| compound | symmetry | method | formation energy from the elements [eV per atom] | measured |
|---|---|---|---|---|
| orthorhombic Mn2B | Fddd | r²SCAN | -0.28 | Mn2B (tetragonal, I4/mcm): formation enthalpy = -91.6 kJ/mol (298 K) |
| trigonal ZnY6Si2S14 | P3 | r²SCAN | -1.85 | - |
| V5RuSi2 | P-4m2 | r²SCAN | -0.63 | - |
| orthorhombic Cu5PtY6 | Cmmm | r²SCAN | -0.41 | - |